| crystal | system | method | remark | result |
|---|---|---|---|---|
| melt-quenched amorphous InGaZnO4 (quench rate 3 K/ps) | O atom (bonded to 1 Ga and 2 Zn; 3.91 Å from the defect) at an O vacancy (charge +2; the missing O was bonded to 1 In, 1 Ga and 1 Zn; nearest metals Zn at 2.3 Å, Zn at 2.8 Å, Ga at 3.0 Å, Ga at 3.0 Å and In at 3.2 Å) | HSE06 on r²SCAN geometries | such values missed their lab check; a learned potential made the glass | ¹⁷O C_Q 4.20 MHz |
| amorphous form of In2O3 | O atom (bonded to 4 In at 2.16 to 2.25 Å), defect-free, melt-quenched sample 3 | HSE06 on r²SCAN geometries | such values missed their lab check; a learned potential made the glass | ¹⁷O C_Q -2.69 MHz |
| amorphous In-Ga-Zn-O (In:Ga:Zn = 5:1:6) | O atom (bonded to 1 In, 1 Ga and 2 Zn at 1.92 to 2.18 Å), defect-free, melt-quenched sample 3 | LAK on r²SCAN geometries | such values missed their lab check; a learned potential made the glass | ¹⁷O C_Q 1.20 MHz |
| amorphous In-Zn oxide (In:Zn = 2:1) | O atom (bonded to 2 In and 2 Zn; 2.99 Å from the defect) at interstitial H (charge -1; as a hydroxyl; nearest metals In at 2.6 Å, Zn at 2.7 Å, In at 2.7 Å, In at 2.7 Å and Zn at 2.8 Å) | r2SCAN meta-GGA | such values missed their lab check; a learned potential made the glass; it may ionize in a larger cell; metals trap two of the electrons, and in HSE06 such forms are almost never as stable as charge +1 | ¹⁷O C_Q -1.99 MHz; electric-field-gradient (EFG) asymmetry η 0.61 |
| amorphous In-Ga-Zn-O (In:Ga:Zn = 3:1:1) | O atom (bonded to 2 In and 1 Ga; 3.28 Å from the defect) at an O vacancy (charge +2; the missing O was bonded to 2 In, 1 Ga and 1 Zn; nearest metals Zn at 2.1 Å, In at 2.5 Å, In at 2.5 Å, Ga at 2.7 Å and In at 3.5 Å) | r2SCAN meta-GGA | such values missed their lab check; a learned potential made the glass; includes a lasting rearrangement of the glass | ¹⁷O C_Q 2.92 MHz; electric-field-gradient (EFG) asymmetry η 0.57 |
| amorphous In-Ga-Zn-O (In:Ga:Zn = 5:1:3) | O atom (bonded to 3 In and 1 Ga at 1.88 to 2.25 Å), defect-free, melt-quenched sample 2 | LAK on r²SCAN geometries | such values missed their lab check; a learned potential made the glass | ¹⁷O C_Q 2.18 MHz |
| amorphous In-Ga-Zn-O (In:Ga:Zn = 10:1:1) | O atom (bonded to 3 In and 1 Zn; 2.45 Å from the defect) at an O vacancy (charge +2; the missing O was bonded to 3 In and 1 Zn; nearest metals Zn at 2.3 Å, In at 2.3 Å, In at 2.4 Å, In at 2.7 Å and Zn at 3.1 Å) | LAK on r²SCAN geometries | such values missed their lab check; a learned potential made the glass | ¹⁷O C_Q -3.85 MHz |
| amorphous In-Ga-Zn-O (In:Ga:Zn = 2:2:1) | O atom (bonded to 2 In and 1 Ga; 1.66 Å from the defect) at interstitial H (charge -1; as a hydroxyl; nearest metals Ga at 2.4 Å, In at 2.6 Å, In at 2.6 Å, In at 2.6 Å and In at 2.9 Å) | HSE06 on r²SCAN geometries | such values missed their lab check; a learned potential made the glass; it may ionize in a larger cell; metals trap two of the electrons, and in HSE06 such forms are almost never as stable as charge +1 | ¹⁷O C_Q 4.50 MHz |
| amorphous In-Ga-Zn oxide (In:Ga:Zn = 1:1:2) | O atom (bonded to 2 Ga and 1 Zn; 3.12 Å from the defect) (the higher in coupling of 2 such) at an O vacancy (charge +2; the missing O was bonded to 1 In and 2 Ga; nearest metals In at 2.2 Å, Ga at 3.0 Å, Ga at 3.0 Å, Zn at 3.1 Å and Ga at 3.4 Å) | HSE06 on r²SCAN geometries | such values missed their lab check; a learned potential made the glass | ¹⁷O C_Q 4.44 MHz |
| amorphous In-Ga-Zn oxide (In:Ga:Zn = 3:1:2) | O atom (bonded to 3 In and 1 Zn; 3.05 Å from the defect) at an O vacancy (charge 0; the missing O was bonded to 3 In; nearest metals In at 1.3 Å, In at 1.9 Å, In at 2.6 Å, In at 3.6 Å and Zn at 3.8 Å) | HSE06 on r²SCAN geometries | such values missed their lab check; a learned potential made the glass | ¹⁷O C_Q -1.65 MHz |
| amorphous In-Ga-Zn oxide (In:Ga:Zn = 2:1:2) | O atom (bonded to 2 In and 2 Zn; 3.17 Å from the defect) at an O vacancy holding one H (charge +1; as H on metal; the missing O was bonded to 2 In and 2 Zn; nearest metals Zn at 1.8 Å, Zn at 1.9 Å, In at 2.2 Å, In at 2.6 Å and Ga at 3.4 Å) | r2SCAN meta-GGA | such values missed their lab check; a learned potential made the glass | ¹⁷O C_Q 1.89 MHz; electric-field-gradient (EFG) asymmetry η 0.53 |
| amorphous In-Ga-Zn-O (In:Ga:Zn = 1:3:2) | O atom (neighbours Ga at 1.81 Å (which has 4 O), Zn at 1.98 Å (4 O), Ga at 2.04 Å (5 O); 2.53 Å from the defect) at interstitial H (charge -1; as H on metal; nearest metals Zn at 1.7 Å, Zn at 1.7 Å, Zn at 2.4 Å, Zn at 3.1 Å and In at 3.1 Å) | HSE06 on r²SCAN geometries | such values missed their lab check; a learned potential made the glass; usually not the lowest form at this charge | ¹⁷O C_Q 6.34 MHz; electric-field-gradient (EFG) asymmetry η 0.21 |
| amorphous In-Ga-Zn-O (In:Ga:Zn = 2:1:1) | O atom (bonded to 1 In, 1 Ga and 2 Zn; 3.32 Å from the defect) at an O vacancy (charge 0; the missing O was bonded to 3 In and 1 Zn; nearest metals Zn at 1.7 Å, In at 2.1 Å, In at 2.1 Å, In at 2.6 Å and In at 3.5 Å) | HSE06 on r²SCAN geometries | such values missed their lab check; a learned potential made the glass; the sign means little, as η is near 1 | ¹⁷O C_Q 2.56 MHz |
| amorphous In-Ga-Zn-O (In:Ga:Zn = 1:2:1) | O atom (bonded to 3 In and 1 Ga; 3.86 Å from the defect) at interstitial H (charge -1; as a hydroxyl; nearest metals Zn at 2.3 Å, Zn at 2.4 Å, Ga at 2.5 Å, In at 2.7 Å and In at 3.0 Å) | LAK on r²SCAN geometries | such values missed their lab check; a learned potential made the glass; metals trap two of the electrons, and in HSE06 such forms are almost never as stable as charge +1 | ¹⁷O C_Q 2.13 MHz |
| amorphous indium gallium oxide with an atomic In:Ga ratio of 2:1 | O atom (neighbours Ga at 1.80 Å (which has 4 O), Ga at 1.81 Å (4 O); 1.99 Å from the defect) at an O vacancy (charge 0; the missing O was bonded to 2 In and 1 Ga; nearest metals In at 1.7 Å, In at 1.7 Å, Ga at 2.6 Å, Ga at 3.1 Å and Ga at 3.3 Å) | LAK on r²SCAN geometries | such values missed their lab check; a learned potential made the glass; it may ionize in a larger cell; the sign means little, as η is near 1 | ¹⁷O C_Q -4.06 MHz; electric-field-gradient (EFG) asymmetry η 0.89 |
| amorphous Ga-Zn oxide (Ga:Zn = 1:5) | O atom (bonded to 1 Ga and 3 Zn; 2.84 Å from the defect) at an O vacancy holding two H (charge 0; as two H on metals; the missing O was bonded to 2 Ga and 1 Zn; nearest metals Ga at 1.7 Å, Zn at 1.9 Å, Ga at 2.9 Å, Zn at 3.4 Å and Zn at 3.6 Å) | LAK on r²SCAN geometries | such values missed their lab check; a learned potential made the glass; includes a lasting rearrangement of the glass | ¹⁷O C_Q 2.55 MHz |
| amorphous indium zinc oxide with an atomic In:Zn ratio of 5:1 | O atom (bonded to 4 In at 2.15 to 2.31 Å) (the higher in coupling of 2 such), defect-free, melt-quenched sample 1 | r²SCAN with semicore states | such values missed their lab check; a learned potential made the glass | ¹⁷O C_Q 2.85 MHz |
| amorphous In-Ga-Zn-O (In:Ga:Zn = 4:2:3) | O atom (bonded to 4 In; 3.80 Å from the defect) at an O vacancy holding one H (charge -1; as H on metal; the missing O was bonded to 3 In and 1 Zn; nearest metals In at 1.9 Å, In at 2.2 Å, In at 2.2 Å, In at 2.4 Å and Zn at 2.9 Å) | HSE06 on r²SCAN geometries | such values missed their lab check; a learned potential made the glass; it may ionize in a larger cell; metals trap two of the electrons, and in HSE06 such forms are almost never as stable as charge +1 | ¹⁷O C_Q 1.83 MHz |
| amorphous In-Ga-Zn oxide (In:Ga:Zn = 4:1:1) | O atom (bonded to 2 In and 1 Zn; 3.87 Å from the defect) at an O vacancy (charge 0; the missing O was bonded to 2 In, 1 Ga and 1 Zn; nearest metals Ga at 1.3 Å, In at 2.0 Å, In at 2.4 Å, Zn at 2.5 Å and In at 3.5 Å) | HSE06 on r²SCAN geometries | such values missed their lab check; a learned potential made the glass; the sign means little, as η is near 1 | ¹⁷O C_Q 4.81 MHz |
| amorphous indium zinc oxide with an atomic In:Zn ratio of 1:2 | O atom (bonded to 3 In and 2 Zn at 2.05 to 2.33 Å), defect-free, melt-quenched sample 1 | HSE06 on r²SCAN geometries | such values missed their lab check; a learned potential made the glass | ¹⁷O C_Q -2.54 MHz |
| amorphous In-Ga-Zn-O (In:Ga:Zn = 1:3:6) | O atom (bonded to 2 Ga and 1 Zn at 1.85 to 1.99 Å), defect-free, melt-quenched sample 3 | r²SCAN with semicore states | such values missed their lab check; a learned potential made the glass | ¹⁷O C_Q 5.41 MHz |
| amorphous indium gallium oxide with an atomic In:Ga ratio of 1:1 | O atom (bonded to 1 In and 2 Ga; 2.78 Å from the defect) at an O vacancy holding one H (charge +1; as H on metal; the missing O was bonded to 3 In; nearest metals In at 2.0 Å, In at 2.1 Å, In at 2.5 Å, Ga at 3.2 Å and In at 3.5 Å) | r2SCAN meta-GGA | such values missed their lab check; a learned potential made the glass | ¹⁷O C_Q 6.19 MHz; electric-field-gradient (EFG) asymmetry η 0.16 |
| amorphous indium zinc oxide with an atomic In:Zn ratio of 1:3 | O atom (bonded to 4 Zn; 3.08 Å from the defect) at interstitial H (charge -1; as a hydroxyl; nearest metals Zn at 2.3 Å, Zn at 2.4 Å, In at 2.7 Å, Zn at 2.7 Å and Zn at 2.8 Å) | HSE06 on r²SCAN geometries | such values missed their lab check; a learned potential made the glass; it may ionize in a larger cell; metals trap two of the electrons, and in HSE06 such forms are almost never as stable as charge +1 | ¹⁷O C_Q 4.94 MHz |
| amorphous Ga-Zn oxide (Ga:Zn = 2:1) | O atom (bonded to 2 Ga and 1 Zn; 3.95 Å from the defect) at an O vacancy holding one H (charge +1; as H on metal; the missing O was bonded to 2 Ga and 1 Zn; nearest metals Ga at 1.8 Å, Zn at 2.0 Å, Ga at 2.5 Å, Zn at 3.1 Å and Ga at 3.3 Å) | HSE06 on r²SCAN geometries | such values missed their lab check; a learned potential made the glass | ¹⁷O C_Q 6.25 MHz |